Computed values

| Formula | System | Method | CBM depth below vacuum [eV] |
|---|---|---|---|
| fluorite-type barium chloride(110) surface | 15.5 Å film | r2SCAN | 0.95 |